Task: estimate the r2SCAN result for the (001) surface of tetragonal LiPd2Tl (space group No. 139) (terminated by half a layer of LiTl, with 2 Pd beneath).
Answer: direction-averaged surface stress (tensile positive) 0.9 N/m

Q: What does r²SCAN+rVV10 give for the (110) surface of orthorhombic Ag2GeSe2S (space group No. 36) (SeS-terminated, with Ge beneath)?
A: The direction-averaged surface stress (tensile positive) is 0.0 N/m.

Task: estimate the r2SCAN result for the (110) surface of orthorhombic Ba5Mg2 (space group No. 72) (Ba-terminated, with Mg beneath).
Answer: direction-averaged surface stress (tensile positive) 0.2 N/m

Q: What does r2SCAN give for the (101) surface of tetragonal TaMoN (space group No. 129) (MoN-terminated, with Ta beneath)?
A: The direction-averaged surface stress (tensile positive) is 2.0 N/m.

Q: What does r2SCAN give for the (0001) surface of trigonal YbZn2As2 (space group No. 164) (Zn-terminated, with As beneath)?
A: The direction-averaged surface stress (tensile positive) is 0.6 N/m.

Task: estimate the r²SCAN+rVV10 result for the (210) surface of galena (PbS) (space group Fm-3m) (ending in PbS over PbS).
Answer: direction-averaged surface stress (tensile positive) 0.1 N/m

Task: estimate the r2SCAN result for the (110) surface of TiN (TiN-terminated, with TiN beneath).
Answer: direction-averaged surface stress (tensile positive) 1.5 N/m

Task: estimate the r2SCAN result for the (001) surface of ScCoSi2 (space group Cmcm) (ending in Si over ScCo).
Answer: direction-averaged surface stress (tensile positive) 1.0 N/m

Q: What does r2SCAN give for the (10-10) surface of ω-Zr (terminated by half a layer of Zr, with Zr beneath)?
A: The direction-averaged surface stress (tensile positive) is 1.4 N/m.

Q: What does r2SCAN give for the (111) surface of CsCl-type GdCd (terminated by half a layer of Cd, with Gd beneath)?
A: The direction-averaged surface stress (tensile positive) is 0.9 N/m.

Q: What does r2SCAN give for the (001) surface of monoclinic Sr6FeIr2O12 (space group No. 12) (terminated by 3 O, with 3 Sr beneath)?
A: The direction-averaged surface stress (tensile positive) is 1.9 N/m.

Task: estimate the r2SCAN result for the (010) surface of triclinic CuSnF6 (space group No. 2) (F-terminated, with 2 F beneath).
Answer: direction-averaged surface stress (tensile positive) 0.2 N/m

Task: estimate the r2SCAN result for the (110) surface of Zr2Ir (space group I4/mcm) (ending in half a plane of Zr over Zr).
Answer: direction-averaged surface stress (tensile positive) 1.5 N/m

Q: What does r2SCAN give for the (110) surface of orthorhombic Pd2B (space group No. 58) (Pd-terminated, with Pd and 2 B beneath)?
A: The direction-averaged surface stress (tensile positive) is 1.6 N/m.

Task: estimate the r²SCAN+U result for the (001) surface of Ag2VF6 (space group P42/mnm) (ending in Ag over 2 F).
Answer: direction-averaged surface stress (tensile positive) 0.5 N/m

Q: What does r²SCAN+rVV10 give for the (1-10) surface of CuP15 (space group P-1) (ending in 2 P over P)?
A: The direction-averaged surface stress (tensile positive) is -0.3 N/m.

Task: estimate the r2SCAN result for the (001) surface of tetragonal Ni2Pt3Zn (space group No. 123) (terminated by half a layer of Zn, with Pt beneath).
Answer: direction-averaged surface stress (tensile positive) 1.6 N/m

Task: estimate the r²SCAN+rVV10 result for the (101) surface of L-SbOF (space group No. 62) (F-terminated, with Sb beneath).
Answer: direction-averaged surface stress (tensile positive) 0.3 N/m

Task: estimate the r2SCAN result for the (110) surface of tetragonal Ag2ZnSiO4 (space group No. 82) (terminated by half a layer of AgZn, with O beneath).
Answer: direction-averaged surface stress (tensile positive) 1.4 N/m

Task: estimate the r2SCAN result for the (100) surface of B1 TiC (TiC-terminated, with TiC beneath).
Answer: direction-averaged surface stress (tensile positive) 3.8 N/m

Q: What does r²SCAN+rVV10 give for the (11-1) surface of monoclinic Bi4Sb2S9 (space group No. 15) (terminated by half a layer of Bi2S2, with S beneath)?
A: The direction-averaged surface stress (tensile positive) is -0.1 N/m.

Q: What does r²SCAN+rVV10 give for the (20-1) surface of monoclinic Sn2Te5 (space group No. 12) (Te-terminated, with Te and Sn beneath)?
A: The direction-averaged surface stress (tensile positive) is -0.3 N/m.

Task: estimate the r2SCAN result for the (101) surface of tetragonal TaNi3Pt4 (space group No. 139) (terminated by half a layer of Ni, with Pt, Ni, Pt and Ta beneath).
Answer: direction-averaged surface stress (tensile positive) 2.0 N/m

Task: estimate the r2SCAN result for the (110) surface of half-Heusler YAuSn (YAuSn-terminated, with YAuSn beneath).
Answer: direction-averaged surface stress (tensile positive) 1.2 N/m

Q: What does r2SCAN give for the (010) surface of orthorhombic Ba4RuIr2O10 (space group No. 36) (terminated by 2 O, with 2 Ba and RuIrO2 beneath)?
A: The direction-averaged surface stress (tensile positive) is 0.9 N/m.

Q: What does r2SCAN give for the (10-10) surface of trigonal ZrTiInN (space group No. 164) (terminated by In (out of ZrTiIn), with ZrTi (out of ZrTiIn) and 2 N beneath)?
A: The direction-averaged surface stress (tensile positive) is 1.6 N/m.

Task: estimate the r2SCAN result for the (101) surface of tetragonal Y2Pd5Si2 (space group No. 123) (terminated by half a layer of YPd, with Pd beneath).
Answer: direction-averaged surface stress (tensile positive) 0.8 N/m

Task: estimate the r²SCAN+rVV10 result for the (20-3) surface of monoclinic Bi2InS4Cl (space group No. 12) (S-terminated, with half a layer of Cl, S and Bi beneath).
Answer: direction-averaged surface stress (tensile positive) 0.5 N/m

Task: estimate the r²SCAN+rVV10 result for the (10-1) surface of monoclinic Bi3AsSe3 (space group No. 11) (terminated by half a layer of Bi, with Se, half a layer of As, half a layer of Bi and Bi beneath).
Answer: direction-averaged surface stress (tensile positive) 0.5 N/m

Task: estimate the r2SCAN result for the (011) surface of orthorhombic Na4AuTl (space group No. 69) (Na-terminated, with Na and Na beneath).
Answer: direction-averaged surface stress (tensile positive) 0.6 N/m

Task: estimate the r²SCAN+rVV10 result for the (001) surface of tetragonal AgIn3As2Te2 (space group No. 115) (terminated by half a layer of Ag, with Te beneath).
Answer: direction-averaged surface stress (tensile positive) 0.0 N/m

Task: estimate the r2SCAN result for the (100) surface of cubic Ti4P3 (space group No. 220) (terminated by half a layer of P, with 2 Ti beneath).
Answer: direction-averaged surface stress (tensile positive) 1.8 N/m